We ran r2SCAN on an O atom (neighbours Ga at 1.81 Å (which has 3 O), In at 2.16 Å (5 O), In at 2.18 Å (6 O); 3.17 Å from the defect) at an O vacancy (charge +1; the missing O was bonded to 3 In and 1 Ga; nearest metals In at 1.8 Å, Ga at 2.0 Å, In at 2.5 Å, In at 2.6 Å and Zn at 3.2 Å) in amorphous InGaZnO4 of low density (5.53 g/cm³) (remark: a learned potential made the glass; this form is never the stable one in HSE06) and found that its net s spin on the atom (in its PAW sphere) is 0.004 electrons and its net p spin on the atom (in its PAW sphere) is 0.057 electrons.